Simulation summary

* rutile germanium oxide (space group P4₂/mnm), Ga_Ge–Al_Ge pair, charge -1, spin 1/2, about Cs symmetry, nucleus: O with 3 Ge at 1.89 to 1.90 Å, 2.64 Å from the atom with the most spin, mean of 2 alike: HSE06 oxygen-17 hyperfine interaction tensor eigenvalue closest to zero 0.92 MHz, intermediate-magnitude principal value of the ¹⁷O hyperfine tensor 1.22 MHz, largest-magnitude principal value of the ¹⁷O hyperfine tensor -13.4 MHz, core correction A1c to the ¹⁷O Fermi-contact hyperfine coupling 3.65 MHz
* diamond (carbon), W_C, charge 0, spin 1, about Td symmetry, nucleus: C with 4 C at 1.52 to 1.55 Å, 3.94 Å from the atom with the most spin, mean of 12 alike: PBEsol on HSE06 geometries A_iso(¹³C) 1.60 MHz, ¹³C anisotropic hyperfine parameter b (A∥ = a + 2b) 0.47 MHz, spin density integrated over the atom's Voronoi cell 0.004 electrons
* amorphous In-Ga-Zn oxide (In:Ga:Zn = 1:2:1), Ga atom (bonded to 4 O; 3.56 Å from the defect) at interstitial H (charge -1; as H on metal; nearest metals Ga at 1.7 Å, In at 2.1 Å, Zn at 3.5 Å, Ga at 3.6 Å and Ga at 3.8 Å): r²SCAN (remark: not checked against measurements; a learned potential made the glass; usually not the lowest form at this charge; includes a lasting rearrangement of the glass; without the cell's charged background, about 0.2 eV higher per unit of positive charge; with the core hole its sign may differ) initial-state Ga 1s core-level shift (CLS) from the mean Ga binding energy in the defect-free film -0.05 eV, defect-induced initial-state shift in the Ga 1s binding energy of the same atom -0.27 eV
* AlCl₃ adsorbate on the CoAl(110) slab with mixed Al–Co termination and a pre-existing adlayer of 6.6 CO units per nm², surface cell area 0.91 nm²: r2SCAN+rVV10//rev-vdW-DF2 (remark: the same calculation in rev-vdW-DF2 missed its lab check on clean surfaces; the layer rearranges into a higher form than its reference, and a lower one may exist; the slab's lower magnetic state isn't used) Ead (negative = bound) -1.68 eV
* amorphous mixed oxide of indium, gallium and zinc in the atomic proportions 3:1:1, Zn atom (neighbours O at 1.92, 1.93 and 1.98 Å; H at 1.75 Å; nearest metal Ga at 2.96 Å; 1.75 Å from the defect) at an O vacancy holding two H (charge 0; as two H on metals; the missing O was bonded to 4 In; nearest metals In at 2.1 Å, In at 2.2 Å, In at 2.4 Å, In at 2.6 Å and In at 3.8 Å): r²SCAN (remark: not checked against measurements; a learned potential made the glass; the structure isn't a minimum in HSE06; with the core hole its sign may differ) initial-state Zn 1s core-level shift (CLS) from the mean Zn binding energy in the defect-free film 0.40 eV, defect-induced initial-state shift in the Zn 1s binding energy of the same atom 0.34 eV
* amorphous oxide of In and Ga in the atomic ratio 1:5, Ga atom (bonded to 4 O; 3.61 Å from the defect) at an O vacancy holding one H (charge -1; as H on metal; the missing O was bonded to 1 In and 2 Ga; nearest metals Ga at 1.3 Å, Ga at 1.8 Å, In at 2.4 Å, Ga at 3.1 Å and Ga at 3.6 Å): r²SCAN (remark: not checked against measurements; a learned potential made the glass; the structure isn't a minimum in HSE06; it may ionize in a larger cell; metals trap two of the electrons, and in HSE06 such forms are almost never as stable as charge +1; without the cell's charged background, about 0.2 eV higher per unit of positive charge; with the core hole its sign may differ) initial-state Ga 1s core-level shift (CLS) from the mean Ga binding energy in the defect-free film -0.37 eV, defect-induced initial-state shift in the Ga 1s binding energy of the same atom -0.08 eV
* uncovered (111) face of iridium, band of the Ir-C stretch of CH2 bonded to C and Ir (one mode per cell) at the reacting site before the step ZnEt* → Zn* + Et* (earlier: ZnEt2 dissociates at its bond to Et), cell area 1.0 nm²: GGA-PBEsol mean length of the bonds involved in the stretch 2.118 angstrom
* Si(100)-(2×1) with every dimer capped by one OH and one H, the OH groups aligned on one side of the row, Hf atom (in a molecule with no bond to the surface; bonded to 3 N and 5 C) of intact adsorbed HfCp(NMe2)3, surface coverage 0.85 nm⁻²: r2SCAN ΔSCF on r2SCAN+rVV10 geometries (remark: not checked against measurements; the surface is metastable, as it has a lower form; less sure for a transition metal in a compound) hafnium 4f7/2 binding energy minus that of hafnium bonded to 3 nitrogen and 5 carbon atoms in gaseous HfCp(NMe2)3 0.05 eV, initial-state part of the Hf 4f7/2 shift (relative to Hf bonded to 3 N and 5 C in gaseous HfCp(NMe2)3) 1.03 eV, final-state (screening) part of the Hf 4f7/2 shift (relative to Hf bonded to 3 N and 5 C in gaseous HfCp(NMe2)3) -0.98 eV